## surface reaction H₂(ad) → 2 H(ad) on Ru(101̄5) with coadsorbed acetylacetonate (acac) at 2.4 nm⁻², 1.69 nm² cell, acac: acetylacetonate
RPBE//rev-vdW-DF2 results
remark: the clean surface's cell may differ in width; the top lies below the separated reactants or products
change in apparent activation energy relative to the clean surface, both measured from the gas phase: 0.09 eV

## reaction Rh(EtCp)(cod)* + O* → Rh(EtCp)* + cyclo[CH(O)CH2CH2CHCHCH2CH2CH]* on Rh(211) precovered with 7.9 O per nm², 1.78 nm² cell, cod: 1,5-cyclooctadiene
optB88-vdW//rev-vdW-DF2 results
remark: the same calculation in rev-vdW-DF2 missed its lab check on clean surfaces' barriers; the barrier may be too high, as the path starts above the reactants' lowest state; the layer rearranges into a higher form than its reference, and a lower one may exist; the clean surface was searched harder than the layer; only an estimate, as no saddle converged; it binds differently on the clean surface; the clean surface's cell may differ in width; the clean surface's value is doubtful
change in apparent activation energy relative to the clean surface, both measured from the gas phase: 2.28 eV

## breakup of surface-bound Mo(PF₃)₆ into adsorbed Mo(PF₃)₅ and PF₃ fragments on the (110) face of molybdenum already carrying 6.8 NH per square nanometer, 1.75 nm² cell
r2SCAN+rVV10//rev-vdW-DF2 results
remark: the same calculation in rev-vdW-DF2 missed its lab check on clean surfaces' barriers; only an estimate, as no saddle converged; the clean surface's value is doubtful
change in apparent activation energy relative to the clean surface, both measured from the gas phase: 0.14 eV

## breakup of surface-bound CH₃OH into adsorbed CH₃ and OH fragments on the (111) face of iridium already carrying 2.9 CH₂CHCH₂ per square nanometer, 1.03 nm² cell
r2SCAN+rVV10//rev-vdW-DF2 results
remark: the same calculation in rev-vdW-DF2 missed its lab check on clean surfaces' barriers; the program warned about an electronic state; a lower path, on which other bonds change too, may exist; it binds differently on the clean surface
change in apparent activation energy relative to the clean surface, both measured from the gas phase: -0.07 eV